crystal  system  theory  remark  ⁶⁷Zn quadrupole coupling constant (C_Q) [MHz]  asymmetry ηQ of the quadrupole coupling tensor
non-crystalline In–Ga–Zn oxide with [In]:[Ga]:[Zn] = 1:3:6  Zn atom (bonded to 4 O; 3.46 Å from the defect) at interstitial H (charge -1; as a hydroxyl; nearest metals Ga at 2.3 Å, Zn at 2.3 Å, Zn at 2.6 Å, Zn at 2.7 Å and Zn at 2.8 Å)  r2SCAN  such values missed their lab check; a learned potential made the glass; metals trap two of the electrons, and in HSE06 such forms are almost never as stable as charge +1; the sign means little, as η is near 1  17.9  0.94